According to DFT (PBEsol), Ti2Co in Fd-3m has a unit-cell edge length a of 11.07 angstrom, a mass density of 6.052 g/cc and a mean nearest-neighbour (NN) spacing of 2.478 angstrom. In experiments on it, a = 11.3 Å (cubic).
At the HSE06 hybrid DFT level, Au4Cu3Li in I4/mmm shows a V/N of 14.8 Å³ per atom.